compound, symmetry, system, theory, remark, result, measured
NbWS2Te2, P3m1, "ε_[11-20] = -1.5%, uniaxial", PBE+D3(BJ), -, volume 21.1 Å³ per atom, -
Zn3P2O8, C2/c, "uniaxial strain ∥ [001]: +2.4%, transverse dimensions constant", PBE, doubtful, hole mass (harmonic mean over directions) 3.402 m_e, -
ordered InP0.5As0.5, P-4m2, "+1.2% shear, axes [110] and [001]", GFN1-xTB (tight binding), -, energy relative to the unstrained cell 0.281 meV/atom; shear stress 0.284 GPa, -
ordered Cd0.5Hg0.5S, R3m, -, WC, -, lowest optical phonon at the zone centre (negative if imaginary) 27.63 cm⁻¹, -
NiI2, -, 2D sheet, HSE06, -, electron affinity 3.99 eV, -
CoAg, P-6m2, -, PBE, doubtful, net magnetic moment 0.88 μB per atom, -
P-AuBr, -, "ε_[100] = -4.5%, uniaxial", PBE0@PBE, -, calculated band gap 3.09 eV, -
Mn3CuZn4, Im-3m, -, SevenNet-0 (machine-learned potential), -, formation energy 0.07 eV per atom, -
ordered BaZr0.5Ti0.5O3, Fm-3m, "ε_[110] = +0.5%, uniaxial", PBEsol, -, mean electron effective mass 0.59 electron masses, -
As2O3, Fdd2, -, PBEsol, -, hole mass (harmonic mean over directions) 1.324 m_e, -
ordered Sc0.6In0.2Al0.2N, Cm, -, PBEsol, doubtful: it includes the strain energy of another functional's geometry, formation energy -1.67 eV per atom, -
CuAu-ordered GaSb0.5As0.5, -, +0.75% biaxial strain parallel to (100), PET-OMAD-S+D3(BJ) (machine-learned potential), -, volume 24.9 Å³ per atom, -
ordered Cd0.5Zn0.5S, R3m, -, LDA, -, calculated band gap 1.14 eV, -
ZrNb3O8, C222, with the lattice vectors of ZrTi3O8, PBE, -, density of states within about 0.4 eV of the Fermi level 0.586 states/eV per atom, -
Ni2InSb, Pmn21, -, PBE, -, density of states within about 0.2 eV of the Fermi level 0.365 states/eV per atom, -
VI2, P-3m1, -, PET-OMat-S+D3(BJ) (machine-learned potential), -, volume 30.6 Å³ per atom, -
GaAlO3, R-3, -, MACE-MPA-0 (machine-learned potential), -, formation energy -2.56 eV per atom, -
In2NP, P-6m2, -, PBE+D3(BJ), -, density 4.697 g/cm³; mean distance to the nearest neighbour 2.296 Å; lattice constant a 3.977 Å; lattice constant c 7.089 Å; mean distance from the In site to its 3 nearest neighbours 2.296 Å, -
W3MoSe2Te6, Pm, -4.5% biaxial strain in the (001) plane, rev-vdW-DF2, -, volume 23.3 Å³ per atom, -
willemite-II Si3N4, -, under 8 GPa, PBEsol, -, calculated band gap 3.99 eV, Si3N4 (amorphous) at ambient pressure: band gap = 5.0 eV (298 K)
InGaP2, P3m1, -, PBE0, -, calculated band gap 2.24 eV, "Ga0.5In0.5P (alloy, F-43m): band gap = 1.98 eV"
AlB5N6, Amm2, -, LDA, -, calculated band gap 2.26 eV, -
Na6AsBi, P-6m2, -, PET-MAD-S 1.6 (machine-learned potential), -, bulk modulus 20 GPa, -
Cu2HfVO4, P4/mmm, on the lattice of Li2HfVO4, PBEsol, -, density of states within about 0.2 eV of the Fermi level 0.323 states/eV per atom; spin polarisation near the Fermi level 41.78 %; largest spin moment on one atom 1.950 μB, -
KCuTiN2, P-4m2, -, PBEsol, -, volume 15.6 Å³ per atom, -
Sn5SiGe6, P3m1, -2% biaxial strain in the (11-20) plane, MS2, -, volume 26.6 Å³ per atom, -
Ag4CuNiSb2, Pmm2, -, PBE, -, density 9.225 g/cm³; mean distance to the nearest neighbour 2.816 Å; lattice constant a 4.652 Å; lattice constant b 5.716 Å; lattice constant c 5.397 Å; mean distance from the Sb site to its 12 nearest neighbours 2.961 Å, -
Al4PSb2As, Pmm2, at 4 GPa, PET-MAD-S 1.6 (machine-learned potential), -, lowest optical phonon at the zone centre (negative if imaginary) 60.96 cm⁻¹, -
MnFe7B4, Cmm2, -1.2% biaxial strain parallel to (001), MACE-MPA-0 (machine-learned potential), -, volume 8.8 Å³ per atom, -
GeSi3O8, Immm, -, MACE-MPA-0 (machine-learned potential), -, energy relative to the Cmmm order 3.914 meV/atom, -
SnS2, -, 2D sheet, PBE, -, lattice constant a 3.699 Å; mean distance to the nearest neighbour 2.598 Å; height between the outermost atoms 2.958 Å, -
Ta2O5, Cmmm, "ε_[100] = +4.5%, uniaxial", PBEsol, -, lattice constant a 4.018 Å; lattice constant b 12.74 Å; lattice constant c 3.859 Å; density 7.429 g/cm³; mean distance to the nearest neighbour 1.954 Å; shortest distance from O to its first shell of neighbours 1.905 Å, unstrained Ta2O5 (tantite): density = 8.45 g/cm³ (calculated from X-ray cell)